DFT results

Formula	Symmetry	Functional	Density of states within about 0.4 eV of the Fermi level [states/eV per atom]
orthorhombic Mg<sub>2</sub>LaPt<sub>2</sub>	Fmmm, no. 69	SCAN+rVV10	0.459